The band of the O-H stretch of hydrogen-bonded OH bonded to Si (one mode per cell) at the reacting site before the step O-Ru(C5H5)* + H2O → O-Ru(OH)* + CpH (earlier: RuCp2 binds at O-H and loses Cp as CpH) on Q³ α-cristobalite SiO2(101) surface (4.9 SiOH nm⁻²) (cell area 1.6 nm²) was studied in r²SCAN+rVV10 (remark: not checked against measurements), where its infrared intensity (per cell, field normal to the surface) equals 17 km/mol.